Within LDA, A15 V3Pt (Pm-3n) is found to have a N(E) within ~0.2 eV of EF of 1.473 states/eV per atom.